According to r2SCAN meta-GGA, perovskite YGaO3 [Pnma] has a theoretical least direct gap of 4.81 eV.
According to r2SCAN meta-GGA, Al4Au3La2Ge [P4mm] has a bulk modulus of 98 GPa.
At the r2SCAN meta-GGA level, BaLiSbS3 [Pbam] shows a bulk modulus of 29 GPa.
According to r²SCAN+U+rVV10, inverse trirutile WCr2O6 [P4_2/mnm] has a bulk modulus of 239 GPa.
According to HISS, BaAgS2O8 [C2/m] has a theoretical band gap by HISS of 3.27 eV and a theoretical excess of the least direct gap over the band gap by HISS of 0.05 eV.
At the r2SCAN meta-GGA level, Ba2LaO3 [Immm] shows a shear modulus of 45 GPa and a Young's modulus of 115 GPa.
At the Meep, on r²SCAN+rVV10 level, TiFeSb [F-43m] shows a wire-grid extinction ratio at 365 nm of 42.3 dB and a wire-grid transmittance at 365 nm of 62 %.
According to HSE06, on the structure from r²SCAN+rVV10, of the electrons alone, at long wavelengths, AlAgTeS [Cc] has a birefringence in HSE06 of 0.088 and a refractive index in HSE06 of 2.495.
According to strained cells' levels (r²SCAN, without spin-orbit coupling), SnMgP2 [I-42d] has a holes' deformation potential of 1.9 eV.
At the DFT (PBEsol) level, YNi4P2 [P42/mnm] shows a density of 7.32 g/cm³, an energy above competing phases of -6 meV/atom and a states at Fermi level of 0.71 per eV per atom.
At the PBEsol, with HSE06's band energies level, ScLiO2 [R-3m] (carriers: electrons) shows an electron mobility from full matrix elements, along the best axis of 51 cm²/(V s), an electron mobility in the basal plane, where the crystal is tetragonal, trigonal or hexagonal of 51 cm²/(V s), an electron mobility along c, where the crystal is tetragonal, trigonal or hexagonal of 36 cm²/(V s), a weighted electron mobility, the mobility times the density-of-states mass to the power 3/2 of 150 cm²/(V s), a momentum relaxation time of electrons of 26 fs and a size of the Seebeck coefficient with 10¹⁸ electrons per cm³, by that model of 550 μV/K.
According to r²SCAN, from the Fermi surface, Ta3AlC2 [P63/mmc] has a mean plasma frequency of 1.75 eV.
According to r2SCAN meta-GGA, the IrBa3(010) surface [Pnma] has a surface energy of 0.24 J/m².
According to r²SCAN+rVV10, Cd4TeSe3 [Pmm2] has a net magnetic moment of 0.00 μB per atom.
According to r2SCAN meta-GGA, the Ag2Cu5(001) surface [I4/mmm] has a surface energy of 0.99 J/m².
At the r²SCAN+rVV10 level, the Ga2Zn3CdAg2S8(001) surface [P1] shows a surface energy of 0.58 J/m².